{"compound": "Cl + Tc system (two neutral atoms in free space)", "system": "pair energy minus the sum of the isolated-atom energies, lowest state found", "method": "scalar-relativistic ωB97M-V", "remark": "not checked against measurements", "interaction energy (0.25 Å apart) [eV]": 7902.5, "interaction energy (0.3 Å apart) [eV]": 5215.1, "interaction energy (0.35 Å apart) [eV]": 3635.0, "interaction energy (0.4 Å apart) [eV]": 2546.2, "interaction energy (0.45 Å apart) [eV]": 1814.7, "interaction energy (0.5 Å apart) [eV]": 1332.4}
{"compound": "α-Al2O3", "space_group": "R-3c", "system": "Ru on Al's site, net spin 2 μB at charge +1 and 1 μB at charge 0", "method": "HSE06", "remark": "such barriers missed their lab check, and real ones can be far lower", "Marcus capture barrier (hole capture at charge 0) [eV]": 0.70}
{"compound": "Si(100)-(2×1), with one Cl on each dimer atom", "system": "etch step (*Si)2(*SiCl)Si• + F2(g) → (*Si)2(*SiCl)SiF + F(g) (the dangling bond taking F from F2), 1.18 nm² cell", "method": "HSE06-D3(BJ)//r²SCAN+rVV10", "remark": "not checked against measurements; other bonds change too", "reaction energy (from the separated reactants to the separated products) [eV]": -4.09}
{"compound": "the reaction dmap* + N2H4* → Hdmap* + NH2NH* on Cu(111)", "system": "Hdmap: 1-dimethylamino-2-propanol, dmap: 1-dimethylamino-2-propoxide", "method": "r²SCAN+rVV10//rev-vdW-DF2", "remark": "not checked against measurements", "reaction energy (each species adsorbed separately) [eV]": 0.45}